OFR2 run on TiMo2AlC2 MAX phase (remark: doubtful: the average over energy may be far from the value at the Fermi level itself, and can even change the other way) finished: average DOS within approximately ±0.4 eV of the Fermi level = 0.449 states/eV per atom
PBEsol run on MgZrAg, (110)-oriented slab, about 12 Å thick (on the ordered crystal's own axes), with Au for the outermost Ag finished: work function = 4.01 eV